Computed values

## CaF2 (space group Fm-3m), Na on Ca's site, charge -1
r2SCAN results
remark: such values missed their lab check, which had only other elements
ΔEB(F 1s) relative to the perfect crystal (initial state, mean of 8 atoms 2.4 Å from the defect centre): -0.93 eV
ΔEB(Ca 2p) relative to the perfect crystal (initial state, mean of 7 atoms 3.8 Å from the defect centre): -0.54 eV